DFT results

## Na3NiO2 (space group P42/mnm), no spin
r²SCAN results
remark: doubtful: it includes the strain energy of another functional's geometry
total energy minus that of the run with ferromagnetic starting moments: 523.2 meV per Ni atom

## Pt3Ni3Cd2 (space group Pmmm, #47), no spin
BLYP results
remark: doubtful: it includes the strain energy of another functional's geometry
total energy minus that of the run with ferromagnetic starting moments: 28.39 meV per Ni atom

## LaNi2S4 (space group I41/a), no spin
optB88-vdW results
remark: doubtful: it includes the strain energy of another functional's geometry
total energy minus that of the run with ferromagnetic starting moments: 16.69 meV per Ni atom

## Ag2NiGeSe4 (space group I-4, #82), spins alternating (110) planes
HSE06 results
remark: doubtful
total energy minus that of the run with ferromagnetic starting moments: -2.55 meV per Ni atom

## Ni2ZrSnO6 (space group R3, #146), no spin
optB88-vdW results
remark: doubtful: it includes the strain energy of another functional's geometry
total energy minus that of the run with ferromagnetic starting moments: 416.5 meV per Ni atom

## K2NiPbO4 (space group P2/m, #10), no spin
r2SCAN+rVV10 results
total energy minus that of the run with ferromagnetic starting moments: 1500 meV per Ni atom

## HfTaNb2Ni4Si8 (space group I4mm, #107), spins alternating (101) planes
r²SCAN results
remark: doubtful: it includes the strain energy of another functional's geometry
total energy minus that of the run with ferromagnetic starting moments: 30.60 meV per Ni atom

## MgPt2Ni (space group P4/mmm, #123), spins alternating (001) planes
HSEsol results
remark: doubtful: it includes the strain energy of another functional's geometry
total energy minus that of the run with ferromagnetic starting moments: -21.65 meV per Ni atom

## Pt5Ni (space group P4/mmm), spins alternating (110) planes
r²SCAN results
remark: doubtful: differences from other cells or methods may come from unequal k-meshes, smearings or other settings
total energy minus that of the run with ferromagnetic starting moments: 59.59 meV per Ni atom